{"compound": "gaseous Sn(Me-amd)2", "system": "name: bis(N,N'-dimethylacetamidinato)tin", "method": "binary-encounter-Bethe (BEB) theory on Hartree-Fock orbitals with an ωB97M-V threshold", "remark": "not checked against measurements", "electron-impact ionization rate constant (Maxwellian EEDF, T_e = 2 eV) [m³/s]": 1.9e-15, "electron-impact ionization rate constant (Maxwellian EEDF, T_e = 3 eV) [m³/s]": 1e-14, "electron-impact ionization rate constant (Maxwellian EEDF, T_e = 5 eV) [m³/s]": 5.2e-14, "electron-impact ionization rate constant (Maxwellian EEDF, T_e = 10 eV) [m³/s]": 2.4e-13}
{"compound": "Si dangling bond (Si₂Ge back-bonds) near the interface of SiO2 with Si0.5Ge0.5(001) strained to the Si lattice", "system": "0.8 Å into the Si0.5Ge0.5 from interface 2, total charge +1, reaction: Si-H + H in a bond of the channel → bare Si + H2", "method": "HISS", "remark": "one path at one site in one model; the H2 is bound to the site; the same calculation in HSE06 missed its lab check", "E_saddle w.r.t. isolated dangling bond (q = 0) + H2(g) + hole at the Si0.5Ge0.5 VB edge [eV]": 0.85, "final-state energy relative to the isolated neutral dangling bond, gas-phase H2 and a hole at the Si0.5Ge0.5 VBM [eV]": 0.44}
{"compound": "single W impurity in carbon-doped silicon oxide (SiCOH) with 25% CH2 bridging", "system": "charge state 0, averaged over cells", "method": "r2SCAN+rVV10 on r2SCAN geometries", "remark": "not checked against measurements; the glass is a bond-switching model; an electronic state is unsure; a saddle is unconfirmed; a lower path may be missing", "energy barrier to migrate 10 Å from the most stable site [eV]": 3.77}
{"compound": "hydrogen interstitial (H_i) in the vicinity of the bixbyite In2O3(001)–amorphous Al2O3 interface", "system": "0.9 Å into the bixbyite In2O3 from interface 1, bonded to 1 O at charge +1, bonded to 1 Al + 1 In at charge -1", "method": "hybrid DFT (HSE06)", "remark": "one site in one model; includes a wider rearrangement of the stack; its depth differs with its charge; this method missed its lab check", "U_eff (q = 0) [eV]": -4.44}
{"compound": "CO adsorbed on Al/Cu-terminated η2-CuAl(001) (axes b < c < a)", "method": "optB88-vdW//rev-vdW-DF2", "remark": "the same calculation in rev-vdW-DF2 missed its lab check on binding energies", "adsorption Gibbs free energy ΔG_ads(T, p) at T = 200 °C and p = 10 Pa, harmonic approximation [eV]": 0.30, "adsorption Gibbs free energy ΔG_ads(T, p) at T = 300 °C and p = 10 Pa, harmonic approximation [eV]": 0.51, "adsorption Gibbs free energy ΔG_ads(T, p) at T = 400 °C and p = 10 Pa, harmonic approximation [eV]": 0.73}
{"compound": "anatase TiO2", "system": "gadolinium-on-titanium substitution (GdTi)", "method": "DD-RSH-CAM", "remark": "a charge may not be stable; this method missed its lab check; 4f levels left out", "double donor level (2+/+) above E_v [eV]": 1.46, "double donor level (2+/+) below E_c [eV]": 3.20, "donor level (+/0) above E_v [eV]": 1.62, "donor level (+/0) below E_c [eV]": 3.04}
{"compound": "WZ Al0.75Y0.25N(0001) between B-terminated ZrB2(0001) plates with no voltage across them", "system": "8 cation planes thick, ordered alloy with zigzag chains of the rarer cation, AlB2-type ZrB2 strained to fit the film, abrupt single-domain model, at the interface that the polarization points away from", "method": "r2SCAN+rVV10", "remark": "not checked against measurements; the electrode is strained by up to 5.6%", "film–electrode spacing, measured from the outermost cations to the first electrode plane [Å]": 2.32, "buckling of the interfacial electrode plane [Å]": 0.52, "net charge of the nearer electrode half by Bader partitioning, normalised to interface area [e/nm²]": 5.09, "mean N Bader charge (outermost N sites of the film) [e]": -2.21, "greatest out-of-plane protrusion of the film's N atoms past its interfacial cation layer [Å]": 0.56}
{"compound": "single W adatom on the Mo_0.75Ta_0.25 top layer of Mo(110)", "method": "DFT-PBEsol", "remark": "the same calculation in r2SCAN+rVV10 missed its lab check on metal adatoms; the added element's arrangement is assumed", "E_ads (vs. isolated atom, negative = bound) [eV]": -7.349}